Task: estimate the r2SCAN+rVV10 result for CsSrHgI5 (C2/c).
Answer: formation energy -1.27 eV per atom

Q: What does r2SCAN+rVV10 give for SrBiCuTe3 (P21/m)?
A: The formation energy is -0.76 eV per atom.

Task: estimate the r²SCAN result for Pd3Pt2Au (P4/mmm).
Answer: formation energy -0.04 eV per atom

Q: What does r2SCAN+rVV10 give for HgIn5Br6 (C2/m)?
A: The formation energy is -0.63 eV per atom.

Q: What does r²SCAN give for Sr2Ni5Sn4 (C2/m)?
A: The formation energy is -0.34 eV per atom.

Q: What does r2SCAN+rVV10 give for C18H16F4N2 (P-1)?
A: The formation energy is -0.22 eV per atom.

Task: estimate the r2SCAN+rVV10 result for SrPmAgTe3 (P21/m).
Answer: formation energy -1.43 eV per atom

Q: What does r2SCAN+rVV10 give for KHIBr (Pm)?
A: The formation energy is -0.94 eV per atom.

Q: What does r²SCAN give for MgCdCr4Se8 (F-43m)?
A: The formation energy is -0.94 eV per atom.

Q: What does r2SCAN+U+rVV10 give for Ni(NH2SO3)2·4H2O (P-1)?
A: The formation energy is -1.05 eV per atom.

Task: estimate the r2SCAN+U result for NiRhCm2O6 (P21/c).
Answer: formation energy -2.40 eV per atom

Q: What does r²SCAN give for ScCrRh4Al2 (P4/mmm)?
A: The formation energy is -0.91 eV per atom.

Q: What does r2SCAN+rVV10 give for Ba5In2Bi6 (Pbam)?
A: The formation energy is -0.93 eV per atom.

Q: What does r²SCAN give for VMnPd14 (P4/mmm)?
A: The formation energy is -0.18 eV per atom.

Q: What does r2SCAN+rVV10 give for Dy2Sb5 (P21/m)?
A: The formation energy is -0.78 eV per atom.

Task: estimate the r²SCAN result for AuZn5 (Cm).
Answer: formation energy -0.09 eV per atom

Q: What does r²SCAN give for Hf2PtAu6 (C2/m)?
A: The formation energy is -0.47 eV per atom.

Task: estimate the r2SCAN+rVV10 result for Rb3Tl3PbCl8 (R-3m).
Answer: formation energy -1.66 eV per atom

Q: What does r²SCAN give for Ho2(CO3)3 (I213)?
A: The formation energy is -2.45 eV per atom.

Task: estimate the r²SCAN result for Y2Pt4Zn3Al (P-4m2).
Answer: formation energy -0.93 eV per atom

Task: estimate the r²SCAN result for Y2Ir3Ge5 (Cmc21).
Answer: formation energy -0.74 eV per atom

Q: What does r²SCAN give for Sc2HfNi3 (Cmmm)?
A: The formation energy is -0.46 eV per atom.

Q: What does r2SCAN+rVV10 give for Cs2LiCaCl5 (Cmc21)?
A: The formation energy is -2.45 eV per atom.

Task: estimate the r²SCAN result for W2B3 (Imm2).
Answer: formation energy -0.30 eV per atom